molecule of O<sub>2</sub> occupying an interstice in an amorphous oxide of Ga and Zn in the atomic ratio 5:1, charge -2, as a peroxide ion, with O bonded to Ga at 2.00 Å, Zn at 2.30 Å, and O bonded to Ga at 2.01 Å, Ga at 2.07 Å / r2SCAN (remark: a learned potential made the glass) / d_O–O 1.480 Å / highest defect-mode frequency in the harmonic, fixed-host approximation 871 1/cm / mean Bader charge on those oxygen atoms -0.72 e
clean Si(001)-2×1 having a lone gallium atom in the subsurface position just under the site, reaction SiH4(g) → SiH3* + H* (dissociative adsorption) at the two atoms of one dimer (bare Si and bare Si), cell cross-section 2.36 nm² parallel to the surface / RPBE//r²SCAN+rVV10 (remark: not checked against measurements) / binding energy before reaction (negative if bound) 0.02 eV / energy of reaction, from isolated reactants to product -1.65 eV
gas-phase dissociative electron attachment e⁻ + AlF3(PMe3) → AlF2(PMe3)⁻ (as loosely held pieces) + F / r²SCAN-D4//ωB97X-D3(BJ) (remark: not checked against measurements) / E<sub>th</sub> (thermochemical, 0 K) 6.02 eV
non-crystalline Si<sub>3</sub>N<sub>4</sub> with 4.3 surface NH<sub>2</sub> and 4.3 surface NH per square nanometer, bis(ethylcyclopentadienyl)ruthenium adsorbed on a full inhibitor layer of pivalic acid (bound by tBuCOOH + NH2* → C5H9O2* + NH3; 3.4 per nm²), less one molecule per cell,, cell footprint 1.16 nm² / transition-state theory on rev-vdW-DF2//r²SCAN+rVV10 (remark: not checked against measurements; one patch of a glass that a learned potential made; the slab has a lower form; with estimated vibrations) / E<sub>a</sub>(molecular desorption, 250 °C) in the Arrhenius rate law 0.63 eV / log10 of the molecular desorption rate constant in s⁻¹ at 150 °C 10.8 / log10 of the molecular desorption rate constant in s⁻¹ at 250 °C 12.2